Computed values

KPbC2O6 [C2/c] by r2SCAN => enthalpy of formation -1.50 eV/atom
OsEu6O12 [R-3] by r2SCAN => enthalpy of formation -2.78 eV/atom